Calculated properties

1. ordered Mg<sub>0.25</sub>Zn<sub>0.75</sub>S in P3m1, trigonal, ε<sub>biax</sub> = +1.5% in the (0001) plane: DFT (PBEsol) strain perpendicular to the (0001) plane -0.996 %
2. Fe2Pt3 in R-3m, -0.5% biaxial strain in the (0001) plane: DFT-LDA strain perpendicular to the (0001) plane 0.482 %
3. Pt<sub>3</sub>Se<sub>5</sub>Te in P3m1, trigonal, ε<sub>biax</sub> = +0.8% in the (0001) plane: r2SCAN+D3(BJ) strain perpendicular to the (0001) plane -1.780 %
4. MoReS<sub>8</sub>W<sub>2</sub> in P-6m2, hexagonal, ε<sub>biax</sub> = +2% in the (0001) plane: PBE+D3(BJ) strain perpendicular to the (0001) plane -0.856 %
5. Br<sub>2</sub>NbP<sub>2</sub>W in P-6m2, hexagonal, ε<sub>biax</sub> = -1.6% in the (0001) plane: rev-vdW-DF2 strain perpendicular to the (0001) plane 1.103 %
6. Be in P6<sub>3</sub>/mmc, hexagonal, ε<sub>biax</sub> = -0.8% in the (0001) plane: DFT (PBEsol) strain perpendicular to the (0001) plane 0.003 %
7. AlO<sub>8</sub>Sc<sub>3</sub>Zn<sub>2</sub> in R-3m, rhombohedral, ε<sub>biax</sub> = +2% in the (0001) plane: DFT (PBEsol) strain perpendicular to the (0001) plane -1.324 %
8. C<sub>2</sub>SiTi in P3m1, trigonal, ε<sub>biax</sub> = -1.2% in the (0001) plane: DFT (PBE) strain perpendicular to the (0001) plane 1.289 %
9. GeMg<sub>2</sub>O<sub>4</sub> in P-3m1, trigonal, ε<sub>biax</sub> = +1% in the (0001) plane: DFT (PBE) strain perpendicular to the (0001) plane -0.352 %
10. La4HfTi3O14 in R-3m, -2.4% biaxial strain in the (0001) plane: DFT (PBE) strain perpendicular to the (0001) plane 2.170 %
11. MoS<sub>2</sub>Se<sub>2</sub>W in P-6m2, hexagonal, ε<sub>biax</sub> = -3% in the (0001) plane: PBE+D3(BJ) strain perpendicular to the (0001) plane 1.109 %
12. ordered Sc<sub>0.5</sub>In<sub>0.5</sub>N in R-3m, rhombohedral, ε<sub>biax</sub> = +0.5% in the (0001) plane: DFT (PBE) strain perpendicular to the (0001) plane -0.247 %
13. alpha-Ga2O3 in R-3c, +2.4% biaxial strain in the (0001) plane: r2SCAN meta-GGA strain perpendicular to the (0001) plane -1.697 %
14. rhombohedral In$_5$GaAlN$_7$ in R3m, no. 160, -1.2% biaxial strain in the (0001) plane: DFT (PBE) strain perpendicular to the (0001) plane 0.680 %
15. Ca2LaFeO6 in R-3, -3.6% biaxial strain in the (0001) plane: DFT (PBE) strain perpendicular to the (0001) plane 2.877 %
16. Ge<sub>9</sub>Si<sub>2</sub>Sn in P3m1, trigonal, ε<sub>biax</sub> = -1.2% in the (0001) plane: DFT (PBEsol) strain perpendicular to the (0001) plane 0.565 %
17. GeSbScSe<sub>5</sub>Sn in P3m1, trigonal, ε<sub>biax</sub> = -2% in the (0001) plane: rVV10 strain perpendicular to the (0001) plane 1.659 %
18. BiLiO<sub>3</sub> in R-3c, rhombohedral, ε<sub>biax</sub> = -3% in the (0001) plane: DFT (PBEsol) strain perpendicular to the (0001) plane 3.001 %
19. ordered NbSe<sub>1.5</sub>Te<sub>0.5</sub> in P3m1, trigonal, ε<sub>biax</sub> = +2% in the (0001) plane: PBE+D3(BJ) strain perpendicular to the (0001) plane -1.063 %
20. ordered Cd<sub>0.5</sub>Zn<sub>0.5</sub>Te in P3m1, trigonal, ε<sub>biax</sub> = -1.5% in the (0001) plane: DFT (PBEsol) strain perpendicular to the (0001) plane 0.992 %
21. CN<sub>2</sub>Zr<sub>3</sub> in P-3m1, trigonal, ε<sub>biax</sub> = +1% in the (0001) plane: DFT (PBEsol) strain perpendicular to the (0001) plane -0.667 %
22. ordered ZnS<sub>0.2</sub>Te<sub>0.8</sub> in R3m, rhombohedral, ε<sub>biax</sub> = +1.2% in the (0001) plane: DFT (PBEsol) strain perpendicular to the (0001) plane -0.744 %
23. ordered TaS<sub>0.5</sub>Se<sub>1.5</sub> in R3m, rhombohedral, ε<sub>biax</sub> = +1.5% in the (0001) plane: PBE+D3(BJ) strain perpendicular to the (0001) plane -0.636 %
24. ZrS2 in P-3m1, -0.75% biaxial strain in the (0001) plane: PBE+D3(BJ) strain perpendicular to the (0001) plane 0.290 %
25. CuGaSb<sub>2</sub>Te<sub>5</sub> in P3m1, trigonal, ε<sub>biax</sub> = +1.2% in the (0001) plane: PBE+D3(BJ) strain perpendicular to the (0001) plane -1.403 %
26. CdHgSTe in R3m, rhombohedral, ε<sub>biax</sub> = +3% in the (0001) plane: DFT (PBE) strain perpendicular to the (0001) plane -2.212 %
27. quartz-type AsGaO<sub>4</sub>, ε<sub>biax</sub> = +2% in the (0001) plane: DFT (PBE) strain perpendicular to the (0001) plane -1.076 %
28. SSe<sub>2</sub>TeZn<sub>4</sub> in P3m1, trigonal, ε<sub>biax</sub> = -1% in the (0001) plane: r2SCAN meta-GGA strain perpendicular to the (0001) plane 0.537 %
29. ordered MoSe<sub>0.5</sub>Te<sub>1.5</sub> in P3m1, trigonal, ε<sub>biax</sub> = +1.5% in the (0001) plane: PBE+D3(BJ) strain perpendicular to the (0001) plane -0.676 %
30. C<sub>2</sub>SiW in P6<sub>3</sub>mc, hexagonal, ε<sub>biax</sub> = -1% in the (0001) plane: DFT (PBE) strain perpendicular to the (0001) plane 0.487 %
31. Ti3Pd3GeSi2 in P-62m, -3.6% biaxial strain in the (0001) plane: r2SCAN meta-GGA strain perpendicular to the (0001) plane 3.828 %
32. AsMgPSi in R3m, rhombohedral, ε<sub>biax</sub> = -1.5% in the (0001) plane: DFT (PBEsol) strain perpendicular to the (0001) plane 0.874 %